| Crystal | Symmetry | Case | Method | Remark | Defect formation enthalpy ΔHf [eV] |
|---|---|---|---|---|---|
| Sc3Ru2In3 | P31m | neutral Ru-on-Sc antisite, 24-atom cell, from the pure elements | PET-OMat-S (machine-learned potential) | - | 1.8 |
| HfSn3S8 | Pm | neutral S vacancy (site 4 of 8), 24-atom cell, from the pure elements | MACE-MPA-0+D3(BJ) (machine-learned potential) | - | 1.9 |
| Cd2Hg2SeTe3 | Pmm2 | neutral Te vacancy (site 1 of 2), 32-atom cell, from the pure elements | SevenNet-0 (machine-learned potential) | - | 1.4 |
| In7P2Sb5 | Cm, monoclinic | neutral missing phosphorus atom (V_P) (site 1 of 2), relative to the pure elements, supercell of 42 atoms | r²SCAN+rVV10 | doubtful: it includes the strain energy of another functional's geometry | 2.4 |
| Ge6SiC | P1 | neutral Ge vacancy (site 6 of 6), 32-atom cell, from the pure elements | AM05 | doubtful: it includes the strain energy of another functional's geometry | 0.8 |
| AgPt6W | P4/mmm, tetragonal | neutral missing tungsten atom (V_W), relative to the pure elements, supercell of 32 atoms | LAK | doubtful: it includes the strain energy of another functional's geometry | 0.8 |
| Sn4IrPt3La2 | C222, orthorhombic | neutral missing tin atom (V_Sn) (site 1 of 3), relative to the pure elements, supercell of 30 atoms | HSE06 hybrid DFT | doubtful: it includes the strain energy of another functional's geometry | 2.2 |
| Rb2ThPbS4 | P2/m | neutral Pb-on-Th antisite, 32-atom cell, from the pure elements | DFT-LDA | doubtful: it includes the strain energy of another functional's geometry | 6.4 |
| Ru6Hf2C | Fm-3m, cubic | neutral missing hafnium atom (V_Hf), relative to the pure elements, supercell of 36 atoms | PET-MAD-S 1.6 (machine-learned potential) | - | 5.6 |
| Ti3Zr3GeSi2 | P31m, trigonal | neutral missing zirconium atom (V_Zr), relative to the pure elements, supercell of 27 atoms | optB86b-vdW | doubtful: it includes the strain energy of another functional's geometry | 4.5 |
| ZrCoSi3 | Cmmm | neutral Co vacancy, 50-atom cell, from the pure elements | GGA-PBEsol | - | 1.6 |
| TlNaCs2F6 | Fm-3m, cubic | neutral missing cesium atom (V_Cs), relative to the pure elements, supercell of 40 atoms | r2SCAN meta-GGA | - | 7.3 |
| Ca4Mg | I4/m | neutral Mg vacancy, 25-atom cell, Ca-rich | r2SCAN meta-GGA | - | 0.6 |
| HgCd2Mg3Te6 | Cm, monoclinic | neutral antisite magnesium on the cadmium sublattice (Mg_Cd) (site 2 of 2), relative to the pure elements, supercell of 36 atoms | PET-OMAD-S+D3(BJ) (machine-learned potential) | - | -1.0 |
| Sn4Pt3RhCa2 | P-4m2, tetragonal | neutral antisite platinum on the tin sublattice (Pt_Sn) (site 2 of 3), relative to the pure elements, supercell of 30 atoms | GGA-PBEsol | - | 0.7 |
| MoW4NbC6 | P-6m2, hexagonal | neutral antisite molybdenum on the tungsten sublattice (Mo_W) (site 1 of 2), relative to the pure elements, supercell of 48 atoms | PET-MAD-S 1.6 (machine-learned potential) | - | 0.1 |
| Ca3NTe | Pm-3m, cubic | neutral missing tellurium atom (V_Te), relative to the pure elements, supercell of 40 atoms | AM05 | doubtful: it includes the strain energy of another functional's geometry | 3.9 |
| ScCu2Al | Fm-3m | neutral Al-on-Cu antisite, 32-atom cell, from the pure elements | r2SCAN meta-GGA | - | 0.2 |
| Ni9HfSi2 | P4/mmm, tetragonal | neutral missing silicon atom (V_Si), relative to the pure elements, supercell of 48 atoms | r2SCAN meta-GGA | - | 3.5 |
| Ir3Sc3Ge2Si | P31m, trigonal | neutral missing iridium atom (V_Ir), relative to the pure elements, supercell of 27 atoms | optB88-vdW | doubtful: it includes the strain energy of another functional's geometry | 2.4 |
| Y2Cu2GeSn | P3m1 | neutral Sn vacancy, 24-atom cell, from the pure elements | DFT-LDA | doubtful: it includes the strain energy of another functional's geometry | 3.5 |
| Ga5InAs5Sb | Pm, monoclinic | neutral missing gallium atom (V_Ga) (site 2 of 5), relative to the pure elements, supercell of 24 atoms | PBEsol+D3 | doubtful: it includes the strain energy of another functional's geometry | 3.2 |
| Ga8TeSe3S4 | Pm, monoclinic | neutral missing selenium atom (V_Se) (site 1 of 3), relative to the pure elements, supercell of 32 atoms | rVV10 | - | 2.7 |
| Ca2RhPt3 | R-3m | neutral H interstitial, 24-atom cell, from the pure elements | rev-vdW-DF2 | doubtful: it includes the strain energy of another functional's geometry | 0.4 |
| In3As2Sb | Pmm2, orthorhombic | neutral antisite antimony on the indium sublattice (Sb_In) (site 3 of 4), relative to the pure elements, supercell of 24 atoms | SCAN | doubtful: it includes the strain energy of another functional's geometry | 1.7 |
| Al6PAs3Sb2 | Pm, monoclinic | neutral antisite phosphorus on the arsenic sublattice (P_As) (site 1 of 3), relative to the pure elements, supercell of 24 atoms | DFT-LDA | doubtful: it includes the strain energy of another functional's geometry | -0.1 |
| Ir9ZrSc2 | P4/mmm, tetragonal | neutral missing iridium atom (V_Ir) (site 3 of 4), relative to the pure elements, supercell of 24 atoms | BEEF-vdW | doubtful: it includes the strain energy of another functional's geometry | 2.2 |
| AlIn4ScN6 | C2, monoclinic | neutral antisite scandium on the indium sublattice (Sc_In) (site 4 of 4), relative to the pure elements, supercell of 36 atoms | HSE06 hybrid DFT | - | -3.7 |
| ZrNi6Al | P4/mmm | neutral Zr vacancy, 32-atom cell, from the pure elements | MACE-MPA-0 (machine-learned potential) | - | 4.1 |
| Cu2LaSrAs2 | P-3m1, trigonal | neutral antisite strontium on the lanthanum sublattice (Sr_La), relative to the pure elements, supercell of 24 atoms | GGA-PBEsol | - | 0.7 |
| Cu3La2Si | P6_3/mmc, hexagonal | neutral missing silicon atom (V_Si), relative to the pure elements, supercell of 36 atoms | SOGGA | doubtful: it includes the strain energy of another functional's geometry | 3.2 |
| SrNiCu2 | R3m | neutral Ni vacancy, 32-atom cell, from the pure elements | HSE06 hybrid DFT | doubtful: it includes the strain energy of another functional's geometry | 0.3 |